{"compound": "hexagonal BN", "system": "carbon on the boron site paired with aluminum on the boron site, charge state -1, C1 symmetry, experimental lattice parameters", "method": "DFT-HSE06", "remark": "the defect's name may not fit its relaxed structure", "shortest C–N bond length at the defect [Å]": 1.308}